Computed values

ordered HgSe0.5Te0.5 [P2]; MACE-MPA-0 (machine-learned potential); formation energy -0.14 eV per atom